Computed values

When Au3 Mg1 Sn1 (Pmmn) is calculated with r2SCAN, the optical reflectivity R at 450 nm is 70 %, the optical reflectivity R at 550 nm is 77 %, the optical reflectivity R at 633 nm is 79 % and the optical reflectivity R at 650 nm is 79 %.